Calculated properties

With a collision-limit estimate on ωB97M-V//PBE0-D3(BJ), we obtain for the gas-phase reaction BiMe2(NiPr2) → BiMe2 + NiPr2 (remark: not checked against measurements) a log10 of an upper bound on the high-pressure rate constant in s⁻¹ (200 °C) of 0.9, a log10 of an upper bound on the high-pressure rate constant in s⁻¹ (300 °C) of 4.1 and a log10 of an upper bound on the high-pressure rate constant in s⁻¹ (400 °C) of 6.4. Calculations on the gas-phase reaction [ZnMe(OtBu)]2 → 2 ZnMe(OtBu) with a collision-limit estimate on r²SCAN-D4//PBE0-D3(BJ) (remark: not checked against measurements) yield a log10 of an upper bound on the high-pressure rate constant in s⁻¹ (200 °C) of 2.3, a log10 of an upper bound on the high-pressure rate constant in s⁻¹ (300 °C) of 5.4 and a log10 of an upper bound on the high-pressure rate constant in s⁻¹ (400 °C) of 7.5. With a collision-limit estimate on PBE0-D3(BJ), we obtain for the gas-phase reaction Zn(allyl)Me → ZnMe + allyl (remark: not checked against measurements) a log10 of an upper bound on the high-pressure rate constant in s⁻¹ (200 °C) of -7.5, a log10 of an upper bound on the high-pressure rate constant in s⁻¹ (300 °C) of -3.1 and a log10 of an upper bound on the high-pressure rate constant in s⁻¹ (400 °C) of -0.1. Calculations on the gas-phase reaction [Zr(SH)4]2 → 2 Zr(SH)4 with a collision-limit estimate on CCSD(T)//PBE0-D3(BJ) (remark: not checked against measurements) yield a log10 of an upper bound on the high-pressure rate constant in s⁻¹ (200 °C) of 4.6, a log10 of an upper bound on the high-pressure rate constant in s⁻¹ (300 °C) of 7.3 and a log10 of an upper bound on the high-pressure rate constant in s⁻¹ (400 °C) of 9.2. Calculations on the gas-phase reaction Si(vinyl)F3 → SiF3 + vinyl with a collision-limit estimate on PBE0-D3(BJ) (remark: not checked against measurements) yield a log10 of an upper bound on the high-pressure rate constant in s⁻¹ (200 °C) of -28.9, a log10 of an upper bound on the high-pressure rate constant in s⁻¹ (300 °C) of -20.5 and a log10 of an upper bound on the high-pressure rate constant in s⁻¹ (400 °C) of -14.7. With a collision-limit estimate on ωB97M-V//PBE0-D3(BJ), we obtain for the gas-phase reaction SeH(OSiMe3) → SeH + OSiMe3 (remark: not checked against measurements) a log10 of an upper bound on the high-pressure rate constant in s⁻¹ (200 °C) of -11.0, a log10 of an upper bound on the high-pressure rate constant in s⁻¹ (300 °C) of -6.0 and a log10 of an upper bound on the high-pressure rate constant in s⁻¹ (400 °C) of -2.5. With a collision-limit estimate on r²SCAN-D4//PBE0-D3(BJ), we obtain for the gas-phase reaction [Y(OiPr)3]2 → 2 Y(OiPr)3 (remark: not checked against measurements) a log10 of an upper bound on the high-pressure rate constant in s⁻¹ (200 °C) of -7.5, a log10 of an upper bound on the high-pressure rate constant in s⁻¹ (300 °C) of -2.0 and a log10 of an upper bound on the high-pressure rate constant in s⁻¹ (400 °C) of 1.8. Calculations on the gas-phase reaction Sb(OiPr)3 → Sb(OiPr)2 + OiPr with a collision-limit estimate on ωB97M-V//PBE0-D3(BJ) (remark: not checked against measurements) yield a log10 of an upper bound on the high-pressure rate constant in s⁻¹ (200 °C) of -15.6, a log10 of an upper bound on the high-pressure rate constant in s⁻¹ (300 °C) of -9.4 and a log10 of an upper bound on the high-pressure rate constant in s⁻¹ (400 °C) of -5.0. With a collision-limit estimate on PBE0-D3(BJ), we obtain for the gas-phase reaction BF3(SMe2) → BF3 + Me2S (remark: not checked against measurements) a log10 of an upper bound on the high-pressure rate constant in s⁻¹ (200 °C) of 12.6. Calculations on the gas-phase reaction SnCl3(acac) → SnCl2(acac) + Cl (acac: acetylacetonato) with a collision-limit estimate on ωB97M-V//PBE0-D3(BJ) (remark: not checked against measurements) yield a log10 of an upper bound on the high-pressure rate constant in s⁻¹ (200 °C) of -20.8, a log10 of an upper bound on the high-pressure rate constant in s⁻¹ (300 °C) of -14.2 and a log10 of an upper bound on the high-pressure rate constant in s⁻¹ (400 °C) of -9.5. Calculations on the gas-phase reaction NbF5(thf) → NbF5 + THF (thf: tetrahydrofuran) with a collision-limit estimate on ωB97M-V//PBE0-D3(BJ) (remark: not checked against measurements) yield a log10 of an upper bound on the high-pressure rate constant in s⁻¹ (200 °C) of 5.9, a log10 of an upper bound on the high-pressure rate constant in s⁻¹ (300 °C) of 8.1 and a log10 of an upper bound on the high-pressure rate constant in s⁻¹ (400 °C) of 9.6. Calculations on the gas-phase reaction CrCl → Cr + Cl with a collision-limit estimate on CCSD(T)//PBE0-D3(BJ) (remark: not checked against measurements; a large T1 diagnostic) yield a log10 of an upper bound on the high-pressure rate constant in s⁻¹ (200 °C) of -26.3, a log10 of an upper bound on the high-pressure rate constant in s⁻¹ (300 °C) of -19.2 and a log10 of an upper bound on the high-pressure rate constant in s⁻¹ (400 °C) of -14.2.